Within HSE12, a (110)-oriented surface of CoAsO4 (Imma, no. 74) (thickness t = 8.0 Å) is found to have an E_vac − E_VBM of 8.28 eV.
A neutral Al-on-Ir antisite (site 3 of 3) in La2Ir4AlSn3 (P-4m2) (30-atom cell, from the pure elements) was studied in DFT-r2SCAN, where its defect formation energy equals 0.75 eV.
A (010)-oriented surface of Ti3Ru (Immm, no. 71) (thickness t = 6.7 Å) was studied in HSEsol, where its density of states within about 0.2 eV of the Fermi energy equals 0.839 states/eV per atom.
Within PET-MAD-S 1.6 (machine-learned potential), Mg2Pt3Pd8 (P-1, no. 2) (remark: without LO-TO splitting) is found to have a top zone-centre optical mode of 272 cm⁻¹.
Within DFT-PBEsol, CaYLuO4 (Cmc21) is found to have an electron effective mass m* of 0.76 m_0.
Within DFT-r2SCAN, Ti5Pd (P4/mmm, no. 123) is found to have a density of states within about 0.4 eV of the Fermi energy of 1.193 states/eV per atom.
Within DFT-PBEsol, lanthanum-site tungsten (W(La)) (site 1 of 2) in bixbyite La2O3 (substitution level 1/16) is found to have a total spin moment per cell of 2.926 μ_B.
Within PET-OMAD-S (machine-learned potential), phosphorus-site sulfur (S(P)) in hexagonal Cu3P (substitution level 1/6) is found to have a substitution energy of 0.45 eV.
FeSb2O6 (P42/mnm, no. 136) was studied in DFT-HSE06, where its density of states within about 0.4 eV of the Fermi energy equals 0.089 states/eV per atom, its spin polarisation near the Fermi level equals -94.24 % and its maximum site-projected spin moment equals 3.597 μ_B.
Within r2SCAN+D3(BJ)-ATM, scandium-site tungsten (W(Sc)) (3-fold site) in Sc3C2Sb (P63/mmc, no. 194) (substitution level 1/18) (remark: doubtful: the cells may differ in a second way, such as a distortion that only some of them made, so their differences needn't come from the stated change) is found to have a density of states within about 0.4 eV of the Fermi energy of 0.319 states/eV per atom.
A (11-20)-oriented surface of PtPdNi2 (R-3m, no. 166) (thickness t = 4.0 Å) was studied in MACE-MPA-0 (machine-learned potential), where its γ_surf equals 1.86 J/m^2.
Cobalt-site copper (Cu(Co)) (site 1 of 2) in Mn2IrCo2NiGa2 (P-4m2, no. 115) (substitution level 1/8) was studied in DFT-r2SCAN, where its substitution energy equals 0.44 eV.
A neutral Si-on-Ge antisite (site 2 of 5) in SiGe5N8 (Pm) (28-atom cell, from the pure elements) was studied in DFT-HSE06 (remark: doubtful: it includes the strain energy of another functional's geometry), where its defect formation energy equals -2.44 eV.
La3Cu (Pnma, no. 62) was studied in DFT-r2SCAN, where its cell length a equals 7.150 Å, its unit cell dimension b equals 10.48 Å, its c lattice constant equals 6.723 Å, its ρ_calc equals 6.332 g/cc, its avg. NN distance r_NN equals 2.982 Å and its smallest interatomic separation equals 2.971 Å.
MgHfNiZn (F-43m, no. 216) was studied in PET-OMat-S (machine-learned potential), where its v_L (polycrystal) equals 4.428 km/s, its transverse sound velocity v_t of the polycrystalline aggregate equals 2.333 km/s and its Debye temperature Θ_D from the average sound velocity equals 308.1 K.
Within rMS-RPBEl, Sn substituting for Zn (5-fold site) in CaZn2Al2 (P4/nmm) (12.5% Sn) is found to have a density of states within about 0.4 eV of the Fermi energy of 0.294 states/eV per atom.
A neutral oxygen vacancy (V(O)) (site 1 of 2) in Nb3WO6 (P1, no. 1) (30-site supercell) was studied in DFT-r2SCAN (remark: doubtful: the cells may differ in a second way, such as a distortion that only some of them made, so their differences needn't come from the stated change), where its density of states within about 0.4 eV of the Fermi energy equals 0.422 states/eV per atom.
GaAlP2 (P2/m, no. 10) was studied in DFT-HSE06, where its smallest interatomic separation equals 2.205 Å.
Within DFT-r2SCAN, nitrogen-site phosphorus (P(N)) in Co3GaN (R-3m, no. 166) (substitution level 1/7) is found to have a cell length a of 5.248 Å, a c lattice constant of 6.769 Å, an avg. dopant–NN distance (6 neighbors) of 2.132 Å and a volume change per atom of 4.361 %.
Within DFT-r2SCAN, a (100)-oriented surface of V7W2Mo2 (C2/m, no. 12) (thickness t = 5.4 Å) is found to have an avg. NN distance r_NN of 2.480 Å, a film thickness measured between the outermost atomic centers of 4.689 Å and a smallest interatomic separation of 2.441 Å.
Within PET-OMAD-S (machine-learned potential), a neutral calcium-on-gold antisite defect (Ca(Au)) in CaAu2Ge2 (I4/mmm, no. 139) (25-atom simulation cell, with respect to the elemental phases) is found to have a defect formation energy of -0.28 eV.
Aluminum-site mercury (Hg(Al)) (site 2 of 2) in Ga3Al4N7 (C2/m, no. 12) (substitution level 1/16) was studied in DFT-r2SCAN, where its computed largest eigenvalue gap in the neighborhood of the Fermi level equals 1.756 eV and its computed E_gap (HOMO-LUMO) equals 0.205 eV.
The (110) surface of Nb4Ru (C2/m) (12.7 Å film) was studied in r2SCAN+SOC, where its computed E_gap equals 0.00 eV.
Within r2SCAN+SOC, a (11-20)-oriented surface of IrB (P-6m2, no. 187) (thickness t = 7.5 Å) is found to have a density of states within about 0.2 eV of the Fermi energy of 0.435 states/eV per atom.